Crystal	Space group	Case	Theory	Remark	Result
Li2ZnTi3O8	P4332	-	DFT (PBEsol)	-	net spin moment 0.00 Bohr magnetons per atom
rhombohedral Ge2Nb2Ru3	R3m	-	r2SCAN meta-GGA	-	net spin moment 0.00 Bohr magnetons per atom
orthorhombic BiCs2Cu	Cmcm	-	DFT (PBEsol)	-	formation energy from the elements -0.21 eV/atom
tetragonal NaO8ReSrW	I-4	-	HSE06 hybrid DFT	-	theoretical bandgap energy 4.78 eV
rhombohedral SbSc2Te	R-3m	-	r2SCAN meta-GGA	-	formation energy from the elements -1.24 eV/atom
orthorhombic Fe2Ga(210) surface	Pnma	-	r2SCAN meta-GGA	on (210), next to Fe and Ga	E_ads(dissociated N2, adjacent fragments, r2SCAN) -0.04 eV
tetragonal Br4CdPb	I4_1/a	-	r2SCAN+rVV10	-	shear elastic modulus 6 GPa; elastic modulus 18 GPa
trigonal Br6Cl6Ge3Sc2	P-31m	gallium-for-germanium substitution (GaGe)	derived from HSE06, and from the study of a defect (r2SCAN+rVV10, against HSE06's band edges)	-	distance from the dopant's acceptor transition level to the nearer of the VBM and CBM 1.35 eV